{"compound": "Br atom transfer from adsorbed CH₃Br to the Si-terminated (112) surface of tetragonal WSi₂, leaving CH₃*", "method": "rev-vdW-DF2", "remark": "not checked against measurements", "reaction energy with each species adsorbed separately [eV]": -2.37}
{"compound": "gas-phase EI fragmentation CH₂FCN + e⁻ → [CH₂CN]⁺ + F + 2e⁻", "system": "parent molecule: fluoroacetonitrile", "method": "r2SCAN-D4//ωB97X-D3(BJ)", "thermochemical threshold Eth(0 K) [eV]": 14.39}
{"compound": "C", "space_group": "Fd-3m", "system": "O at an interstitial site, charge 0, C2 symmetry, local vibrational mode: the highest of 2 found about its light atoms, an asymmetric C-O-C stretch", "method": "r2SCAN", "wave number within the harmonic approximation [1/cm]": 1941, "harmonic LVM frequency with the defect's ¹⁶O replaced by ¹⁸O [1/cm]": 1875}
{"compound": "the reaction Ni(Cp)* → Ni(cyclo[CCHCHCHCH])* + H* on Si-terminated NiSi2(111)", "method": "optB88-vdW//rev-vdW-DF2", "remark": "the same calculation in rev-vdW-DF2 missed its lab check", "reaction barrier measured from the adsorbed reactant [eV]": 1.83}
{"compound": "intermediate of the gas-phase ligand exchange Ti(N(CH3)2)3Cp + BH3 → TiH(N(CH3)2)2Cp + BH2N(CH3)2", "system": "singlet, with both the old and the new bonds", "method": "ωB97X-D3(BJ)", "B-N bond distance (bond that forms during the reaction) [angstrom]": 1.55, "Mayer bond order (MBO) of the B–N bond created during the reaction": 0.72}
{"compound": "t-phase ZrO₂ (space group P42/nmc) with 6.25 cation% Y and 6.25 cation% Ta", "system": "stress-free, one quasi-random Zr28Y2Ta2O64 cell", "method": "r2SCAN+rVV10", "remark": "not checked against measurements", "ε∞ (mean)": 5.06}
{"compound": "the reaction ScBr3* + Al* → ScBr2* + AlBr* on Al/Sc-terminated Al3Sc(111)", "method": "rev-vdW-DF2", "remark": "this method puts whole depositions too far uphill", "reaction energy with each species adsorbed separately [eV]": 0.81}
{"compound": "amorphous MgSiO3", "system": "reaction Mg-O + H2O → Mg-OH + H-O of one molecule with one Mg-O bond, at one 1.99 Å bond picked as typical, with the attacked Mg bonded to 5 O, and the leaving O to 1 Si and 2 Mg at angles of 121° and 145° to the bond", "method": "r2SCAN on r2SCAN+rVV10 geometries", "remark": "barely checked against measurements; a learned potential made the glass; other bonds change too; probably about 0.2 eV too low, to judge by coupled cluster on molecules; the search is unsure in glasses with a metal; the attacked bond doesn't fully break; the product is barely a minimum", "energy of the activated complex relative to the free gas and the bare glass [eV]": 0.67}
{"compound": "N2O adsorbed on Ru(0001), with a full layer of H in fcc hollows", "system": "coverage 0.99 per nm², intact", "method": "r2SCAN+rVV10", "distortion energy of the surface on adsorption [eV]": 0.00, "molecular deformation energy on adsorption [eV]": 0.00, "interaction energy between the deformed adsorbate and the deformed surface [eV]": -0.21, "dispersion component of the adsorption energy from the nonlocal correlation functional [eV]": -0.15, "ΔZPVE upon adsorption [eV]": 0.01, "top harmonic vibrational wavenumber of the adsorbate [1/cm]": 2332}
{"compound": "one Y atom on free-standing graphene with a trivacancy", "system": "where it lands", "method": "r2SCAN+rVV10", "QB(Y) [e]": 1.88, "Hirshfeld magnetic moment of Y [μ_B]": 0.05, "total magnetization [μ_B]": 1, "shortest Y–C distance d_min [angstrom]": 2.25}
{"compound": "methylated amorphous SiO2 (a model of SiOCH), with 2.8 Si-CH3 and 1.4 OH per nm²", "system": "RuO4 adsorbed on a full inhibitor layer of butyltrihydroxysilane (bound by Si(nBu)(OH)3 → SiC4H11O3* + H*; 2.8 per nm²), 1.45 nm² cell", "method": "rev-vdW-DF2//r2SCAN+rVV10", "remark": "not checked against measurements; one patch of a glass that a learned potential made; the slab may have a lower form", "adsorption energy of the intact molecule, negative when bound [eV]": -0.42}
{"compound": "sphalerite ZnSe", "system": "Ni at an interstitial site", "method": "r2SCAN with HSE06 band edges", "remark": "a lower state may be missing; a further charge may be stable", "most positive stable charge state [e]": 2, "lower limit of the stable charge states [e]": 0.00}
{"compound": "the C54 TiSi2(001) / 4 atomic planes of hcp Ti(0001) / bcc Mo(110) junction", "system": "listed from the bottom up, matched at 7:19:21 surface cells, strained by up to 2.9%, each crystal's close-packed rows turned from the last one's by 11° then 0°, with a the shortest axis and c the longest", "method": "r2SCAN + Landauer transport", "remark": "this method missed its lab check on sharp joins of pure metals; an idealized interface; a lower structure may exist", "spin-up specific resistance [fΩ m²]": 8.64, "spin-down specific resistance [fΩ m²]": 8.31}
{"compound": "gaseous HfBr(NMe2)3⁺", "system": "doublet, cation of: bromotris(dimethylamido)hafnium", "method": "ωB97X-D3(BJ)", "maximum N–Hf–N valence angle [deg]": 114}
{"compound": "gas-phase dissociative ionization e⁻ + HfCp2H2 → HfCpH2⁺ + Cp + 2 e⁻", "method": "ωB97M-V//ωB97X-D3(BJ)", "remark": "not checked against measurements", "thermochemical threshold Eth(0 K) [eV]": 11.24}
{"compound": "PdSe", "space_group": "P4₂/m", "system": "r2SCAN structure", "method": "PBEsol + Boltzmann transport with a constant mean free path", "remark": "not checked against measurements; its Fermi surface is small, so slight doping could change this greatly; it has a gap, or nearly one, in some functional, so may be no metal", "relative resistivity change in a transverse magnetic field (orbital effect, averaged over three axes, B times mean free path of 100 T nm) [%]": 1.6, "relative resistivity change in a transverse magnetic field (orbital effect, averaged over three axes, B times mean free path of 1000 T nm) [%]": 110, "longitudinal orbital magnetoresistance Δρ/ρ at Bℓ = 100 T nm, averaged over three axes [%]": 0.17, "longitudinal orbital magnetoresistance Δρ/ρ at Bℓ = 1000 T nm, averaged over three axes [%]": 3.8}
{"compound": "pair of neutral S and W atoms in vacuum", "system": "lowest electronic state found, classical scattering by the repulsive part of the potential, by centre-of-mass energy", "method": "scalar-relativistic LDA", "remark": "not checked against measurements", "MTCS at 100 eV [Å²]": 3.96, "MTCS at 300 eV [Å²]": 2.49, "MTCS at 1000 eV [Å²]": 1.32, "MTCS at 3000 eV [Å²]": 0.681}
{"compound": "IrAl", "space_group": "Pm-3m", "system": "S hopping between interstitial positions, under 1 bar of S2, as if the solution stayed dilute and no compound formed", "method": "RPBE + harmonic transition-state theory on rescaled r2SCAN geometries and vibrations", "remark": "not checked against measurements; the real crystal is probably full of vacancies, unlike this ideal one; the small cell strains the interstitial, raising its energy; the small cell strains the saddle, raising its energy", "log10 P (permeability in atoms/m/s, T = 100 °C)": -69.1, "log10 P (permeability in atoms/m/s, T = 400 °C)": -30.6, "log10 P (permeability in atoms/m/s, T = 800 °C)": -12.7}
{"compound": "adsorbate-free W(100)", "system": "one impact of a neutral 25 eV He atom, incident along the normal, on a line that passes 1.46 Å from W at the top and 1.59 Å from W at the top, slab at 0 K", "method": "r2SCAN molecular dynamics", "remark": "one trajectory, not a mean", "E_kin of the remaining atoms at the final time step (257 fs) [eV]": 4.07, "potential energy change at the end of the simulation (257 fs) [eV]": 5.89, "energy transferred to the surrounding solid, modelled by damping, over the full 257 fs trajectory [eV]": 1.20}
{"compound": "SiC", "space_group": "P63mc", "system": "4H polytype", "method": "r2SCAN", "Bader charge of C (on the site beside 4 Si) [e]": -2.76, "Bader charge of Si (on the site beside 4 C) [e]": 2.77}
{"compound": "amorphous phase of In-Ga-Zn-O with 1:3:2 cation stoichiometry", "system": "In atom (bonded to 5 O; 3.26 Å from the defect) at interstitial H (charge -1; as H on metal; nearest metals In at 1.7 Å, Zn at 1.9 Å, Ga at 2.3 Å, Ga at 2.9 Å and In at 3.3 Å)", "method": "HSE06 on r2SCAN geometries", "remark": "such values missed their lab check, which had only other elements; a learned potential made the glass; usually not the lowest form at this charge", "C_Q(¹¹⁵In) [MHz]": 162}
{"compound": "gaseous MnI(CO)3", "system": "name: tricarbonyliodomanganese", "method": "PBE0-D3(BJ)//ωB97X-D3(BJ)", "remark": "not checked against measurements; a ground state's spin is unsure; probably a little low, as the bonds to iodine come out too short", "E(neutral) − E(anion) with both at the neutral equilibrium geometry [eV]": 2.01}
{"compound": "amorphous phase of In-Ga-Zn-O with 4:1:1 cation stoichiometry", "system": "Ga atom (bonded to 5 O; 3.18 Å from the defect) at interstitial H (charge +1; as a hydroxyl; nearest metals Ga at 2.4 Å, In at 2.6 Å, In at 2.6 Å, In at 2.9 Å and Ga at 3.2 Å)", "method": "LAK on r2SCAN geometries", "remark": "such values missed their lab check; a learned potential made the glass", "C_Q(⁷¹Ga) [MHz]": -10.6}
{"compound": "MoF₆ adsorbed on the fluorinated wurtzite ZnO(10-10) surface with a surface F density of 11.9 nm⁻²", "system": "coverage 0.75 per nm², reacted: split into MoOF5 (with O from the surface, on Zn) and F (on Zn), 1 Mo-F bond opened", "method": "HSE06-D3//r2SCAN+rVV10", "remark": "not checked against measurements; the surface is metastable, as it has a lower form; other products may be lower", "adsorption energy of the reacted state relative to the gas-phase molecule (negative if exothermic) [eV]": -1.79}